Within PET-OMat-S (machine-learned potential), a neutral Cu vacancy (site 5 of 5) in CoAgCu5 (I4mm) (35-atom cell, from the pure elements) is found to have a defect formation energy of 1.09 eV. Within TASK, KTbS2 (R-3m, rhombohedral) is found to have a largest atomic spin magnetic moment of 5.798 μB. NbSe5 (Cmcm, orthorhombic) was studied in r2SCAN (remark: doubtful), where its density of states within about 0.4 eV of the Fermi energy equals 0.366 states/eV per atom. The Au_Ag defect (site 2 of 3) in PtAg5 (P-6m2, hexagonal) (1 in every 20 substituted) was studied in r2SCAN (remark: doubtful), where its density of states within about 0.4 eV of the Fermi energy equals 0.332 states/eV per atom. The Va_Hf^0 defect in a sheet of HfSe3 (supercell size: 32 atoms) was studied in r2SCAN, where its thickness d from the bottommost to the topmost atom equals 6.554 angstrom, its mean outward NN displacement Δr around the defect equals 0.299 angstrom and its maximum change in position of a host atom equals 0.669 angstrom. The W_Ti defect (site 1 of 2) in D024 TiPt3 (P63/mmc, hexagonal) (1 in every 8 substituted) was studied in PBEsol, where its ΔE_sub equals 2.71 eV. Within PBEsol, the Va_In^0 defect in YInSe3 (R-3, rhombohedral) (pure-element reservoirs, 30-atom supercell) (remark: doubtful) is found to have a defect formation energy of 4.31 eV. Within r2SCAN, the Sn_In defect in Mg5Zn2In (Fmmm, orthorhombic) (1 in every 4 substituted) is found to have a density of states within about 0.4 eV of the Fermi energy of 0.362 states/eV per atom. Within HSE06, KBr3(010) surface (P-1, triclinic) (thickness t = 12.3 Å) is found to have an electron affinity of 4.65 eV. Within HSEsol, YPtPdIn (F-43m, cubic) is found to have a calculated electronic band gap of 0.00 eV. Within rev-vdW-DF2, YGeS(100) surface (I4/mmm, tetragonal) (thickness t = 5.6 Å) (remark: doubtful) is found to have a density of states within about 0.2 eV of the Fermi energy of 0.426 states/eV per atom. Within SevenNet-l3i5 (machine-learned potential), a neutral As-on-Sb antisite (site 1 of 2) in In2Ga2AsSb3 (Amm2) (32-atom cell, from the pure elements) is found to have a defect formation energy of -0.32 eV.